formula  space group  system  method  remark  result
β-Si3N4(0001) slab terminated by 6.0 OH and 6.0 NH per square nanometer of surface  -  N atom (in C11H24N3Zr; bonded to 2 C and Zr; N-C 1.45 Å, N-Zr 2.11 Å) of reacted ZrCp(NMe2)3 (turned into C11H24N3Zr (with H from the slab, on O)), adsorbed at an areal density of 0.67/nm²  r2SCAN ΔSCF on r2SCAN+rVV10 geometries  not checked against measurements; the surface is metastable, as it has a lower form; other products may be lower  core-level N 1s binding-energy shift (relative to N bonded to 2 C and Zr in gaseous ZrCp(NMe2)3, a mean over 3 such atoms) -0.21 eV; initial-state part of the N 1s shift (relative to N bonded to 2 C and Zr in gaseous ZrCp(NMe2)3, a mean over 3 such atoms) 0.53 eV; final-state (screening) part of the N 1s shift (relative to N bonded to 2 C and Zr in gaseous ZrCp(NMe2)3, a mean over 3 such atoms) -0.74 eV
Ir(PF3) adsorbed on silicon-terminated IrSi(011) (lattice axes b < a < c) with a precoverage of 10.2 P per nm²  -  surface cell area 1.57 nm²  rev-vdW-DF2  this method missed its lab check on clean surfaces  formation energy (against Ir(s), HF(g), PH3(g) and H2(g)) -2.78 eV; change in adsorption energy from the clean surface (positive if weaker) -0.37 eV
Na and In co-doped wurtzite ZnO (16.7% and 16.7% of cation sites, respectively)  -  stress-free, Zn32Na8In8O48 SQS supercell, one configuration  r2SCAN  not checked against measurements; the gap is narrow, which makes responses unsure  electromechanical coupling kt² 16.1 %
(101)-oriented alpha-cristobalite SiO2 with 4.9 Q3 Si-OH surface sites per nm²  -  band of the umbrella of CH3 bonded to Si (3 modes per cell) at the reacting site before the step O-SiMe3* + MgCp2 → O-Mg(C5H5)* + Si(C5H5)Me3 (earlier: SiMe3(NMe2) binds at O-H and loses NMe2 as HNMe2), cell area 1.6 nm²  r2SCAN+rVV10  such values missed their lab check in r2SCAN+rVV10  harmonic wavenumber (intensity-weighted mean) 1272 cm-1; harmonic wavenumber with D in place of H 1013 cm-1
Ge(100)-(2×1) whose dimer atoms each bear one H, after 1.6 O per nm² have adsorbed  -  removal of one surface atom as GeH(g), 1.28 nm² surface cell  HSE06//r2SCAN+rVV10  not checked against measurements; a rebuilt layer, which a real surface needn't reach; an upper bound  removal energy (at the easiest site found, with any ligands taken from the surface) 4.97 eV
SiH3N(C(CH3)(NCH(CH3)2))(CH(CH3)2) adsorbed on Ni/Si-terminated NiSi(010) (axes b < a < c)  -  -  rev-vdW-DF2  this method missed its lab check on binding energies; a lower, chelated state may have been missed  harmonic free energy of adsorption at 10 Pa (200 °C) -0.67 eV; harmonic free energy of adsorption at 10 Pa (300 °C) -0.32 eV; harmonic free energy of adsorption at 10 Pa (400 °C) 0.02 eV
HfZrO4  Pc  Si on Hf's site next to Si on Hf's site, polar orthorhombic phase, Hf and Zr in alternate (001) planes, charge +1, spin 1/2, about C1 symmetry, nucleus: Si with 5 O at 1.68 to 1.81 Å, part of the defect, 1.81 Å from the atom with the most spin  DD-PBE0 on HSE06 geometries  a lower, rearranged state exists; the isotropic part lacks core polarization  isotropic ²⁹Si hyperfine coupling a 31.2 MHz; axial ²⁹Si hyperfine coupling b (A∥ = a + 2b) -0.46 MHz
Pca2_1 ZrO2 (001) slab in vacuum (6 cation layers)  -  polar axis along c, 1×2 supercell, positive face with 2 added OH⁻ and negative face with 2 added H⁺, 1 substitutional Sn on Zr per 53 Å² cell, dopants in the middle layers  one-shot HSE06 on r2SCAN+rVV10 orbitals and geometries  not checked against measurements  solution energy (taking up rutile SnO2 and giving off monoclinic ZrO2) 0.463 eV per Sn